According to vdW-DF-C09, rhombohedral CaRb2Se2O8 [R-3m, rhombohedral] has a theoretical band gap of 3.85 eV.
According to HSE06@PBE, Ca2ZrSnS6 [P21/c] has a theoretical band gap of 1.58 eV.
At the HSE06 level, monoclinic Au2PtLa [C2/c, monoclinic] shows a theoretical band gap of 0.00 eV.
At the HSE06 level, monoclinic CrCu4Te3Se [Cm, monoclinic] shows a theoretical band gap of 0.00 eV.
According to r2SCAN, Na2LaYSe4 [P2/m] has a theoretical band gap of 2.39 eV.
At the HSE06 level, monoclinic Li3SbO4 [C2/m, monoclinic] shows a theoretical band gap of 4.33 eV.
According to HSEsol, tetragonal ordered W0.625Mo0.375 [P4/mmm, tetragonal] has a theoretical band gap of 0.00 eV.
According to PBEsol, NaSrRhF6 [P312] (+2.4% biaxial strain in the (0001) plane) has a theoretical band gap of 2.01 eV.
According to RS-DDH, monoclinic C18H16S2 [P21/c, monoclinic] has a theoretical band gap of 4.67 eV.
At the r2SCAN level, HT-PtTiGe [Pnma, orthorhombic] shows a theoretical band gap of 0.00 eV.
According to HSE06+D3, triclinic C10H14O4Pt [P-1, triclinic] (under biaxial strain of -2.4% in the (001) plane) has a theoretical band gap of 3.53 eV.
At the HSE06+D3(BJ) level, triclinic C13H16Ru [P-1, triclinic] (P = 4 GPa) shows a theoretical band gap of 4.23 eV.